Task: estimate the PBE result for the wurtzite gallium nitride(10-10) surface (5.6 Å slab).
Answer: γ_surf 1.40 J m⁻²

Task: estimate the rigid-ion Morse (force field) result for the (0001) surface of Sc2O3 (P-3m1) (11.1 Å film).
Answer: γ_surf 0.53 J m⁻²

Task: estimate the MACE-MPA-0 (machine-learned potential) result for a (11-20) slab of tungsten molybdenum carbide WMo₂C₃ (P-6m2, hexagonal) (5.8 Å slab).
Answer: γ_surf 3.39 J m⁻²

Task: estimate the MS2 result for the (010) surface of TaVO5 (P21/m) (9.3 Å film) (remark: doubtful: it includes the strain energy of another functional's geometry).
Answer: γ_surf 0.77 J m⁻²